Formula	Symmetry	Case	Method	Remark	Highest Γ-point phonon frequency [1/cm]
L10 FeNi	-	+2.4% shear, axes [001] and [100]	r2SCAN	without LO-TO splitting	309
In5AlSb4As2	P3m1	-	PET-MAD-S 1.6 (machine-learned potential)	without LO-TO splitting	316
orthorhombic AlB2GaP4	Amm2, no. 38	biaxial ε∥ = -2%, (001) plane	PET-MAD-S 1.6 (machine-learned potential)	without LO-TO splitting	706
tetragonal AgBaLaO4	I4mm, no. 107	-	PBEsol	without LO-TO splitting	651
trigonal Cs2PSbSn2	P3m1, no. 156	-	LDA	without LO-TO splitting	264
Cs3RbAu2P2	Pm	-1.5% biaxial strain in the (001) plane	PBEsol	without LO-TO splitting	307
W2S3Te	P3m1	+1% uniaxial strain along [11-20]	r2SCAN+D3(BJ)	without LO-TO splitting	425
trigonal HSbSrZn	P3m1, no. 156	-	PBEsol	without LO-TO splitting	1247